Simulation summary

H interstitial in amorphous In2O3, 180-atom sample no. 6, Fermi level at the conduction band minimum, against ½H2 by HSE06 (remark: a learned potential made the glass; not checked against measurements) => minimum formation energy among the sites for charge +1 -1.64 eV, minimum E_form over sites (q = -1, non-hydride structures omitted at q = -1) 0.91 eV
H at an interstitial site in amorphous In-Ga-Zn oxide (In:Ga:Zn = 1:1:2 at. ratio), 162-atom sample no. 1, Fermi level at the conduction band minimum, against ½H2 by HISS (remark: a learned potential made the glass; not checked against measurements; includes a lasting rearrangement of the glass) => energy of formation at the most favourable site as a hydroxyl group with two neighbouring trapped electrons (charge -1) -0.12 eV
an O vacancy in amorphous In-Ga-Zn oxide (In:Ga:Zn = 1:4:1), 174-atom sample no. 2, Fermi level at the conduction band minimum, against ½O2 by HSE06 (remark: a learned potential made the glass; not checked against measurements) => minimum formation energy among the sites for charge +2 2.98 eV, minimum formation energy among the sites for charge 0 2.68 eV
H at an interstitial site in amorphous In-Ga-Zn oxide (In:Ga:Zn = 4:2:3 at. ratio), 168-atom sample no. 4, Fermi level at the conduction band minimum, against ½H2 by DD-PBE0 (remark: a learned potential made the glass; not checked against measurements; includes a lasting rearrangement of the glass) => energy of formation at the most favourable site as a hydroxyl group with two neighbouring trapped electrons (charge -1) -0.17 eV
interstitial H in non-crystalline In-Ga oxide of metal ratio In:Ga = 1:1, 180-atom sample no. 7, Fermi level at the conduction band minimum, against ½H2 by HSE06 (relaxed in HSE06) (remark: a learned potential made the glass; not checked against measurements) => minimum formation energy among the sites for charge +1 -1.34 eV, minimum E_form over sites (q = -1, non-hydride structures omitted at q = -1) 0.82 eV
interstitial H in amorphous In-Ga-Zn oxide (In:Ga:Zn = 3:1:2), 168-atom sample no. 5, Fermi level at the conduction band minimum, against ½H2 by HSE06 (remark: a learned potential made the glass; not checked against measurements) => minimum formation energy among the sites for charge +1 -1.11 eV, minimum E_form over sites (q = -1, non-hydride structures omitted at q = -1) 0.95 eV
H at an interstitial site in amorphous In-Ga-Zn oxide (In:Ga:Zn = 2:1:2 at. ratio), 161-atom sample no. 7, Fermi level at the conduction band minimum, against ½H2 by HSE06 (relaxed in HSE06) (remark: a learned potential made the glass; not checked against measurements) => minimum formation energy among the sites for charge +1 -1.33 eV, minimum E_form over sites (q = -1, non-hydride structures omitted at q = -1) 0.75 eV
H at an interstitial site in amorphous In-Ga-Zn oxide (In:Ga:Zn = 3:1:1 at. ratio), 168-atom sample no. 1, Fermi level at the conduction band minimum, against ½H2 by HSE06 (relaxed in HSE06) (remark: a learned potential made the glass; not checked against measurements) => minimum formation energy among the sites for charge +1 -1.25 eV, minimum E_form over sites (q = -1, non-hydride structures omitted at q = -1) 0.94 eV